Simulation summary

Compound	Symmetry	Case	Theory	Remark	Surface energy [J/m2]
rhombohedral Ba1 Co1 La2	R3m, no. 160	(11-20) face, 6.1-Å-thick slab	HSE06 hybrid DFT	doubtful: it includes the strain energy of another functional's geometry	0.59
tetragonal Ga3 V5	I-4m2, no. 119	(100) face, 5.5-Å-thick slab	r²SCAN+SOC	doubtful: it includes the strain energy of another functional's geometry	2.39
MgPtIn	I4mm	(110) surface, 14.7 Å film	WC	doubtful: it includes the strain energy of another functional's geometry	0.82
Sr2AgAl	P21/m	(010) surface, 11.6 Å film	DFT-LDA	doubtful: it includes the strain energy of another functional's geometry	0.68
monoclinic Cu1 Ni1 Zr2	P2_1/m, no. 11	(100) face, 9.9-Å-thick slab	vdW-DF-C09	doubtful: it includes the strain energy of another functional's geometry	2.49
TaMo5	P-3m1	(10-10) surface, 7.7 Å film	HSE06 hybrid DFT	doubtful: it includes the strain energy of another functional's geometry	3.43
In4AlP4Sb	Imm2	(010) surface, 8.4 Å film	HSE06 hybrid DFT	-	0.61
tetragonal Al3 Y4 Zn1	P4/mmm, no. 123	(110) face, 10.0-Å-thick slab	DFT-LDA	doubtful: it includes the strain energy of another functional's geometry	1.39